the antipolar Pbca phase of HfO2 with Sc substituted on 6.25% of the cation sites and 1.56% of the O sites vacant for charge compensation (in-plane cell vectors of the polar phase's (001) plane scaled by -3% biaxial strain, own orientation of lowest energy, one special quasi-random Hf30Sc2O63 cell) was studied in r2SCAN+rVV10, where its Sc effective coordination number equals 6.3, its mean bond distance of Sc to its bonded neighbours equals 2.132 Å, its Hf effective coordination number equals 6.8, its mean bond distance of Hf to its bonded neighbours equals 2.122 Å, its O effective coordination number equals 3.4 and its mean bond distance of O to its bonded neighbours equals 2.121 Å.
Within r2SCAN+rVV10, Sc:Hf0.5Zr0.5O2 in the non-polar Pbcn phase, with Sc on 6.25% of cation sites and compensating V_O on 1.56% of O sites (in-plane cell vectors of the polar phase's (001) plane scaled by -2% biaxial strain, own orientation of lowest energy, one special quasi-random Hf15Zr15Sc2O63 cell) is found to have a Sc effective coordination number of 5.4, a mean bond distance of Sc to its bonded neighbours of 2.069 Å, a Hf effective coordination number of 5.7, a mean bond distance of Hf to its bonded neighbours of 2.068 Å, a Zr effective coordination number of 5.7 and a mean bond distance of Zr to its bonded neighbours of 2.088 Å.
HfO2:(Sc,H) in the polar Pca2₁ phase, 3.12% cation-site Sc and 1.56% anion-site H (stress-free, Hf31ScO63H SQS supercell, one configuration) was studied in r2SCAN+rVV10, where its Sc effective coordination number equals 6.9, its mean bond distance of Sc to its bonded neighbours equals 2.150 Å, its Hf effective coordination number equals 6.8, its mean bond distance of Hf to its bonded neighbours equals 2.130 Å, its O effective coordination number equals 3.4 and its mean bond distance of O to its bonded neighbours equals 2.129 Å.
Within r2SCAN+rVV10, Sc-doped, O-deficient Pca2_1 ZrO2 with Sc on 6.25% of cation sites and O vacancies on 1.56% (charge-compensating) plus 1.56% (uncompensated) of the O sites (stress-free, Zr30Sc2O62 SQS supercell, one configuration) is found to have a Sc effective coordination number of 6.2, a mean bond distance of Sc to its bonded neighbours of 2.137 Å, a Zr effective coordination number of 6.6, a mean bond distance of Zr to its bonded neighbours of 2.142 Å, an O effective coordination number of 3.4 and a mean bond distance of O to its bonded neighbours of 2.141 Å.
antipolar orthorhombic (Pbca) ZrO2 with Sc on 12.5% of the cation sites and Ta on 12.5% of the cation sites (stress-free, one quasi-random Zr24Sc4Ta4O64 cell) was studied in r2SCAN+rVV10, where its Sc effective coordination number equals 6.7, its mean bond distance of Sc to its bonded neighbours equals 2.162 Å, its Zr effective coordination number equals 6.8, its mean bond distance of Zr to its bonded neighbours equals 2.144 Å, its Ta effective coordination number equals 6.7 and its mean bond distance of Ta to its bonded neighbours equals 2.048 Å.
the tetragonal P42/nmc phase of Hf0.5Zr0.5O2 with Al (3.12% of cation sites) and Sc (3.12% of cation sites), charge-balanced by vacancies on 1.56% of the O sublattice (stress-free, Hf15Zr15AlScO63 SQS supercell, one configuration) was studied in r2SCAN+rVV10 (remark: the tetragonal cell is distorted, and is tetragonal only on average), where its Sc effective coordination number equals 6.6, its mean bond distance of Sc to its bonded neighbours equals 2.161 Å, its O effective coordination number equals 3.3 and its mean bond distance of O to its bonded neighbours equals 2.126 Å.
Within r2SCAN+rVV10, tetragonal Hf0.5Zr0.5O2:Sc,Ta (P42/nmc, 12.5% Sc and 12.5% Ta relative to all cations) (stress-free, Hf12Zr12Sc4Ta4O64 SQS supercell, one configuration) is found to have a Sc effective coordination number of 6.3, a mean bond distance of Sc to its bonded neighbours of 2.148 Å, a Hf effective coordination number of 6.6, a mean bond distance of Hf to its bonded neighbours of 2.133 Å, a Zr effective coordination number of 6.5 and a mean bond distance of Zr to its bonded neighbours of 2.140 Å.
Sc/Mo co-substituted anatase TiO2 with 2 Sc and 1 Mo on the Ti sublattice per 16 f.u. (lowest-energy arrangement identified, zero stress, space group P-4m2) was studied in r2SCAN+rVV10 (remark: not checked against measurements), where its effective coordination number (ECoN) of Sc equals 5.9, its largest deviation of Sc from its ideal lattice site equals 0.02 Å, its average Mo–ligand bond length equals 1.891 Å, its shortest Mo–X bond (X = any bonded atom) equals 1.856 Å, its effective coordination number (ECoN) of Mo equals 5.7 and its largest deviation of Mo from its ideal lattice site equals 0.00 Å.
Within r2SCAN+rVV10, tetragonal (P42/nmc) Hf0.5Zr0.5O2 doped with Sc on 6.25% of the cation sites, with compensating vacancies on 1.56% and uncompensated vacancies on 3.12% of the O sites (stress-free, Hf15Zr15Sc2O61 SQS supercell, one configuration) is found to have a Sc effective coordination number of 6.3, a mean bond distance of Sc to its bonded neighbours of 2.152 Å, a Hf effective coordination number of 6.6, a mean bond distance of Hf to its bonded neighbours of 2.130 Å, a Zr effective coordination number of 6.3 and a mean bond distance of Zr to its bonded neighbours of 2.155 Å.
Within r2SCAN+rVV10, Sc-doped, O-deficient tetragonal ZrO2 (P42/nmc) with Sc on 12.5% of cation sites and compensating vacancies on 3.12% of O sites (stress-free, Zr28Sc4O62 SQS supercell, one configuration) is found to have a Sc effective coordination number of 6.3, a mean bond distance of Sc to its bonded neighbours of 2.152 Å, a Zr effective coordination number of 6.9, a mean bond distance of Zr to its bonded neighbours of 2.159 Å, an O effective coordination number of 3.5 and a mean bond distance of O to its bonded neighbours of 2.159 Å.
Within r2SCAN+rVV10, Sc-doped, O-deficient tetragonal Hf0.5Zr0.5O2 (P42/nmc) with Sc on 18.8% of cation sites and compensating vacancies on 4.69% of O sites (stress-free, Hf13Zr13Sc6O61 SQS supercell, one configuration) (remark: the tetragonal cell is distorted, and is tetragonal only on average; nearer to cubic than to tetragonal) is found to have a Sc effective coordination number of 6.5, a mean bond distance of Sc to its bonded neighbours of 2.161 Å, a Hf effective coordination number of 6.8, a mean bond distance of Hf to its bonded neighbours of 2.133 Å, a Zr effective coordination number of 6.8 and a mean bond distance of Zr to its bonded neighbours of 2.154 Å.
Within r2SCAN+rVV10, tetragonal ZrO2:Sc,Nb (P42/nmc, 3.12% Sc and 3.12% Nb relative to all cations) (stress-free, Zr30ScNbO64 SQS supercell, one configuration) is found to have a Sc effective coordination number of 6.5, a mean bond distance of Sc to its bonded neighbours of 2.170 Å, a Zr effective coordination number of 6.7, a mean bond distance of Zr to its bonded neighbours of 2.154 Å, a Nb effective coordination number of 4.3 and a mean bond distance of Nb to its bonded neighbours of 1.926 Å.
the antipolar Pbca phase of Hf0.5Zr0.5O2 with Sc substituted on 12.5% of the cation sites and 3.12% of the O sites vacant for charge compensation (stress-free, Hf14Zr14Sc4O62 SQS supercell, one configuration) was studied in r2SCAN+rVV10, where its Sc effective coordination number equals 6.4, its mean bond distance of Sc to its bonded neighbours equals 2.138 Å, its Hf effective coordination number equals 6.7, its mean bond distance of Hf to its bonded neighbours equals 2.125 Å, its Zr effective coordination number equals 6.6 and its mean bond distance of Zr to its bonded neighbours equals 2.139 Å.
polar o-Hf0.5Zr0.5O2 co-doped on the cation sublattice with Sc (3.12%) and Ta (3.12%) (stress-free, Hf15Zr15ScTaO64 SQS supercell, one configuration) was studied in r2SCAN+rVV10, where its Sc effective coordination number equals 6.7, its mean bond distance of Sc to its bonded neighbours equals 2.161 Å, its Hf effective coordination number equals 6.8, its mean bond distance of Hf to its bonded neighbours equals 2.132 Å, its Zr effective coordination number equals 6.8 and its mean bond distance of Zr to its bonded neighbours equals 2.144 Å.